DFT results

compound, case, method, remark, result
amorphous In-Ga-Zn oxide (In:Ga:Zn = 1:2:1), nearest metal to an H on metal at interstitial H (charge -1), HSE06 on r²SCAN geometries, such values missed their lab check; a learned potential made the glass; most sites include a lasting rearrangement of the glass; most sites probably have a lower form, "largest magnitude of the ⁷¹Ga quadrupole coupling constant C_Q over 5 sites where the metal is Ga 27.7 MHz; ⁷¹Ga NMR C_Q magnitude spread (1σ, 5 sites where that atom is Ga) 7.1 MHz"
amorphous oxide with a metal composition of In:Ga:Zn = 1:1:2, nearest metal to an H on metal at an O vacancy holding one H (charge -1; with two electrons trapped on metals), LAK on r²SCAN geometries, such values missed their lab check; a learned potential made the glass; most sites may ionize in a larger cell; some sites include a lasting rearrangement of the glass; most sites are probably less stable than at charge +1, "arithmetic mean of the unsigned ⁷¹Ga quadrupole couplings C_Q (eQV_zz/h) at 5 such gallium sites 12.9 MHz; lower end of the range of unsigned ⁷¹Ga quadrupole couplings C_Q at 5 such gallium sites 3.8 MHz; largest magnitude of the ⁷¹Ga quadrupole coupling constant C_Q over 5 sites where the metal is Ga 23.0 MHz; ⁷¹Ga NMR C_Q magnitude spread (1σ, 5 sites where that atom is Ga) 6.8 MHz"
a-InGaO (In:Ga = 1:2), nearest metal to an H on metal at interstitial H (charge -1), HSE06 on r²SCAN geometries, such values missed their lab check; a learned potential made the glass; some sites include a lasting rearrangement of the glass; most sites probably have a lower form, "arithmetic mean of the unsigned ⁷¹Ga quadrupole couplings C_Q (eQV_zz/h) at 4 such gallium sites 20.9 MHz; lower end of the range of unsigned ⁷¹Ga quadrupole couplings C_Q at 4 such gallium sites 10.7 MHz; largest magnitude of the ⁷¹Ga quadrupole coupling constant C_Q over 4 sites where the metal is Ga 30.4 MHz; ⁷¹Ga NMR C_Q magnitude spread (1σ, 4 sites where that atom is Ga) 8.8 MHz"
low-density amorphous InGaZnO4 (5.53 g/cm³), nearest metal to an H on metal at an O vacancy holding one H (charge +1), LAK on r²SCAN geometries, such values missed their lab check; a learned potential made the glass; some sites include a lasting rearrangement of the glass, "largest magnitude of the ⁷¹Ga quadrupole coupling constant C_Q over 14 sites where the metal is Ga 30.2 MHz; ⁷¹Ga NMR C_Q magnitude spread (1σ, 14 sites where that atom is Ga) 6.6 MHz; size of the quadrupole coupling C_Q of ⁷¹Ga (mean over the 11 sites where it's bonded to 3 O and 1 H) 17.4 MHz; size of the quadrupole coupling C_Q of ⁷¹Ga (mean over the 3 sites where it's bonded to 4 O and 1 H) 17.5 MHz"
amorphous oxide with a metal composition of In:Ga:Zn = 4:1:1, metal with a share of the trapped electrons at an O vacancy (charge 0), DFT (r2SCAN), such values missed their lab check; a learned potential made the glass; some sites aren't minima in HSE06, "arithmetic mean of the unsigned ⁷¹Ga quadrupole couplings C_Q (eQV_zz/h) at 5 such gallium sites 15.9 MHz; lower end of the range of unsigned ⁷¹Ga quadrupole couplings C_Q at 5 such gallium sites 11.6 MHz; largest magnitude of the ⁷¹Ga quadrupole coupling constant C_Q over 5 sites where the metal is Ga 20.7 MHz; ⁷¹Ga NMR C_Q magnitude spread (1σ, 5 sites where that atom is Ga) 3.2 MHz"
amorphous oxide with a metal composition of In:Ga:Zn = 1:4:1, metal atom (of those within 4 Å) whose 1s level changes most at interstitial H (charge +1), HSE06 on r²SCAN geometries, such values missed their lab check; a learned potential made the glass; some sites include a lasting rearrangement of the glass, "arithmetic mean of the unsigned ⁷¹Ga quadrupole couplings C_Q (eQV_zz/h) at 7 such gallium sites 19.7 MHz; lower end of the range of unsigned ⁷¹Ga quadrupole couplings C_Q at 7 such gallium sites 11.0 MHz; largest magnitude of the ⁷¹Ga quadrupole coupling constant C_Q over 7 sites where the metal is Ga 27.4 MHz; ⁷¹Ga NMR C_Q magnitude spread (1σ, 7 sites where that atom is Ga) 5.3 MHz"
amorphous oxide with a metal composition of In:Ga:Zn = 1:3:2, nearest metal to an H on metal at an O vacancy holding two H (charge 0), DFT (r2SCAN), such values missed their lab check; a learned potential made the glass; some sites aren't minima in HSE06; some sites include a lasting rearrangement of the glass, "arithmetic mean of the unsigned ⁷¹Ga quadrupole couplings C_Q (eQV_zz/h) at 8 such gallium sites 18.2 MHz; lower end of the range of unsigned ⁷¹Ga quadrupole couplings C_Q at 8 such gallium sites 8.0 MHz; largest magnitude of the ⁷¹Ga quadrupole coupling constant C_Q over 8 sites where the metal is Ga 28.4 MHz; ⁷¹Ga NMR C_Q magnitude spread (1σ, 8 sites where that atom is Ga) 7.9 MHz"
a-GaZnO (Ga:Zn = 1:2), metal with a share of the trapped electrons at an O vacancy (charge 0), LAK on r²SCAN geometries, such values missed their lab check; a learned potential made the glass; some sites include a lasting rearrangement of the glass, "arithmetic mean of the unsigned ⁷¹Ga quadrupole couplings C_Q (eQV_zz/h) at 9 such gallium sites 23.5 MHz; lower end of the range of unsigned ⁷¹Ga quadrupole couplings C_Q at 9 such gallium sites 14.1 MHz; largest magnitude of the ⁷¹Ga quadrupole coupling constant C_Q over 9 sites where the metal is Ga 30.9 MHz; ⁷¹Ga NMR C_Q magnitude spread (1σ, 9 sites where that atom is Ga) 6.5 MHz"